DFT results

cubic holmium magnesium selenide (Ho2MgSe4) (space group #227) | r2SCAN+rVV10 | elastic stiffness constant C11 78.7 GPa | elastic stiffness constant C12 50.3 GPa | elastic stiffness constant C44 28.1 GPa
triclinic Mn5Cr(PO4)6 (space group #1) | r2SCAN+U | elastic stiffness constant C44 62.6 GPa | elastic stiffness constant C55 60.1 GPa | elastic stiffness constant C66 27.4 GPa | elastic stiffness constant C14 0.6 GPa | elastic stiffness constant C15 -6.1 GPa | elastic stiffness constant C16 -17.3 GPa
tetragonal intermetallic BaSr2Ga (space group #139) | r2SCAN | elastic stiffness constant C11 32.7 GPa | elastic stiffness constant C12 9.4 GPa | elastic stiffness constant C13 10.4 GPa | elastic stiffness constant C33 24.2 GPa | elastic stiffness constant C44 10.9 GPa | elastic stiffness constant C66 14.2 GPa
triclinic SbSeS5 (space group #1) | r2SCAN+rVV10 | elastic stiffness constant C11 17.0 GPa | elastic stiffness constant C12 4.5 GPa | elastic stiffness constant C13 5.5 GPa | elastic stiffness constant C22 19.0 GPa | elastic stiffness constant C23 6.0 GPa | elastic stiffness constant C33 19.2 GPa
PtIrTe4 (space group P2/m) | r2SCAN+rVV10 | elastic stiffness constant C44 49.7 GPa | elastic stiffness constant C55 29.0 GPa | elastic stiffness constant C66 28.7 GPa | elastic stiffness constant C15 2.3 GPa | elastic stiffness constant C25 -11.0 GPa | elastic stiffness constant C35 13.4 GPa
Al5As3Se3 (space group Pmm2) | r2SCAN | elastic stiffness constant C11 118 GPa | elastic stiffness constant C12 13.6 GPa | elastic stiffness constant C13 35.8 GPa | elastic stiffness constant C22 110 GPa | elastic stiffness constant C23 34.4 GPa | elastic stiffness constant C33 79.0 GPa
Mg3VO4 (space group P2/c) | r2SCAN+U | elastic stiffness constant C44 122 GPa | elastic stiffness constant C55 129 GPa | elastic stiffness constant C66 128 GPa | elastic stiffness constant C15 -1.6 GPa | elastic stiffness constant C25 1.8 GPa | elastic stiffness constant C35 2.1 GPa
triclinic MoP4O12 (space group #2) | r2SCAN+U | elastic stiffness constant C24 -16.8 GPa | elastic stiffness constant C25 9.1 GPa | elastic stiffness constant C26 -2.4 GPa | elastic stiffness constant C34 -6.7 GPa | elastic stiffness constant C35 1.2 GPa | elastic stiffness constant C36 0.2 GPa